crystal; symmetry; case; functional; remark; result
scrutinyite-type SnO2; -; evaluated at temperature T = 600 K; r2SCAN; -; "κ_L along a in a single 100 nm grain 8.1 W/(m K); single-grain lattice thermal conductivity κ_l (b axis, 100 nm grain) 7.1 W/(m K); grain-interior phonon thermal conductivity parallel to c at 100 nm grain size 9.1 W/(m K)"
Ba2IrO5; Pnma; at 600 K; r2SCAN; -; "median mean free path Λ of thermal energy carriers 6.2 nm; median heat-carrier speed 2.2 km s⁻¹; median τ_ph (heat carriers) 2.6 ps"
K4SrU3O12; Im-3m; holes; r2SCAN + spin-orbit coupling; -; "largest ratio of power factor to scattering time at room temperature 11 ×10¹⁰ W/(m K² s); largest ratio of power factor to scattering time at 600 K 24 ×10¹⁰ W/(m K² s); largest ratio of power factor to scattering time at 900 K 29 ×10¹⁰ W/(m K² s)"
La2Cu2O2TeSe; P4mm; -; r2SCAN; has imaginary modes; "softest phonon mode frequency (negative if unstable) -12 cm-1; highest phonon frequency ω_max 526 cm-1; ω_LO,max at Γ 526 cm-1"